DFT results

Crystal  Case  Theory  Remark  Transition level above valence band of amorphous InGaZnO4 (0/-1) [eV]  Transition level below conduction band of amorphous InGaZnO4 (0/-1) [eV]  Transition level above valence band of amorphous SiO2 (0/-1) [eV]  Transition level below conduction band of amorphous SiO2 (0/-1) [eV]
Ga in place of Si near the interface of amorphous SiO2 atop amorphous InGaZnO4 in model 2  0.6 Å into the amorphous SiO2 from interface 1, at a site bonded to 4 O  HSE06 hybrid DFT  one site in one model; this method missed its lab check  0.91  1.72  2.34  5.13